First-principles data

We ran transition-state theory on r2SCAN+rVV10 (no better than guessing on published processes) on the initial uptake of W(CO)6 after the inhibitor (dimethylamino)trimethylsilane (100 Pa; a layer with a one-molecule gap in each cell wherever it stays) on bare TiN(100) versus amorphous SiO2 with 4.1 OH per nm² (precursor at 10 Pa) (remark: this method missed its lab check on sticking probabilities; first steps on ideal surfaces, not a film's selectivity; one patch of a glass that a learned potential made; the slab has a lower form; this approach missed its lab check on selectivity; uptake on SiO2 is rough) and found that its log10 of the uptake rate on TiN(100) over that on SiO2 (150 °C) is 18.2.